{"formula": "a free-standing (101) film of 6 cation layers cut from polar orthorhombic (Pca21) HfO2", "case": "polar axis c, 1×2 cell, with 1 × (O²⁻ added on the positive face and O²⁻ taken off on the negative face) per 73 Å² cell", "xc": "r2SCAN+rVV10", "remark": "not checked against measurements", "mean bond length in cation layer 1 (counted from the polarization's positive face) [Å]": 2.042, "mean bond length in cation layer 2 (counted from the polarization's positive face) [Å]": 2.121, "mean bond length in cation layer 3 (counted from the polarization's positive face) [Å]": 2.142, "mean bond length in cation layer 4 (counted from the polarization's positive face) [Å]": 2.132, "mean bond length in cation layer 5 (counted from the polarization's positive face) [Å]": 2.118, "mean bond length in cation layer 6 (counted from the polarization's positive face) [Å]": 2.060}